PBEsol run on FeCoPdNi (P4mm, tetragonal), (110) face, 3.6 Å film finished: total magnetic moment per atom = 1.5 Bohr magnetons per atom
N12 run on ordered HfSe₁.₅Te₀.₅ (Pm, monoclinic), neutral Se-on-Te antisite, 24-atom cell, from the pure elements (remark: doubtful: it includes the strain energy of another functional's geometry) finished: energy of formation = -0.6 eV
HSE06 run on Sc₅CN₄ (I4/m, tetragonal), (001) face, 9.0 Å film finished: density of electronic states g(E) within roughly 0.2 eV on either side of the Fermi level = 0.375 states/eV per atom
r²SCAN run on plutonium trichloride (PuCl₃) (P6₃/m, hexagonal) (remark: doubtful) finished: density of electronic states g(E) within roughly 0.2 eV on either side of the Fermi level = 1.197 states/eV per atom, spin polarization near the Fermi level = 100 %
HISS run on Au3Ag (I4/mmm), (100) surface, 4.1 Å film finished: density of electronic states g(E) within roughly 0.2 eV on either side of the Fermi level = 0.212 states/eV per atom
PBEsol run on Y₂NiZnO₆ (R3̄, rhombohedral) finished: heat of formation = -2.3 eV atom⁻¹
r²SCAN run on IrSiTe (P2₁/c, monoclinic) finished: conduction-band effective mass = 1.24 m₀
vdW-DF2 run on LaCoPdSb₂ (P4/nmm, tetragonal), (110) face, 9.0 Å film finished: vacuum work function = 4.0 eV
BEEF-vdW run on CuInGa₃ (P2₁/m, monoclinic), (010) face, 7.8 Å film (remark: doubtful: it includes the strain energy of another functional's geometry) finished: surface formation energy = 0.6 J m⁻²
r²SCAN run on cubic Laves phase NbCr₂, In incorporated on the Nb sublattice, 1 in 8 finished: density of electronic states g(E) within roughly 0.4 eV on either side of the Fermi level = 0.830 states/eV per atom
PBEsol run on triclinic copper tungstate (P1̄, triclinic), Ta incorporated on the W sublattice, 1 in 4 (remark: not the ground state; doubtful: two programs disagree under PBEsol) finished: net spin magnetic moment per cell = 2.902 μ_B
PBEsol+DMFT run on Pt₆NbAl₈ (P3̄1m, trigonal), far pair finished: maximum PM-phase persistent d-shell moment = 0.233 μ_B, instantaneous d-shell moment (maximum over sites) = 1.705 μ_B
LDA run on V₂MoCr (Fm3̄m, cubic), (110) face, 8.4 Å film finished: density of electronic states g(E) within roughly 0.2 eV on either side of the Fermi level = 1.121 states/eV per atom
PET-MAD-S 1.6+D3(BJ) (machine-learned potential) run on Ga2Al5Sb7 (R3m), neutral Ga vacancy (site 2 of 2), 42-atom cell, from the pure elements finished: energy of formation = 2.7 eV
PBEsol run on LaY₄Al₅ (P4/mmm, tetragonal) finished: cell volume per atom = 23 Å³/atom
PBEsol run on AuCu₃ (Pmmm, orthorhombic) finished: density of electronic states g(E) within roughly 0.4 eV on either side of the Fermi level = 0.297 states/eV per atom